formula, space group, case, functional, remark, cell volume per atom [Å3/atom]
Mo4SSe7, P3m1, +1.6% isotropic strain within the (0001) plane, GFN1-xTB (tight binding), doubtful: it relaxed to a cell whose proportions differ from the given one's by over 8%, 20.5
ZrTiN2Cl2, Pmm2, -, PBE+D3(BJ), -, 18.0